crystal, system, theory, remark, electric quadrupole coupling constant C_Q of the O-17 nucleus [MHz], electric field gradient asymmetry parameter
amorphous InGaZnO4, "O atom (bonded to 1 In and 2 Ga; to 1 In, 2 Ga and 1 Zn without the defect; 2.89 Å from the defect) at an O vacancy holding one H (charge +1; as H on metal; the missing O was bonded to 1 In, 1 Ga and 2 Zn; nearest metals Ga at 1.9 Å, In at 2.3 Å, Zn at 2.6 Å, Zn at 3.1 Å and In at 3.6 Å)", r2SCAN, such values missed their lab check; a learned potential made the glass; includes a lasting rearrangement of the glass, 5.24, 0.53